According to ωB97M-V//ωB97X-D3(BJ), the gas-phase dissociative electron attachment e⁻ + CCl2I2 → CCl2I⁻ + I (remark: not checked against measurements) has a thermodynamic threshold energy at 0 K of -0.60 eV. At the PBE0-D3(BJ)//ωB97X-D3(BJ) level, the dissociative attachment process e + SiH$_{3}$(NC$_{4}$H$_{8}$) → H⁻ + SiH$_{2}$(NC$_{4}$H$_{8}$) in the gas phase (ligand: pyrrolidino) (remark: not checked against measurements) shows a thermodynamic threshold energy at 0 K of 2.97 eV.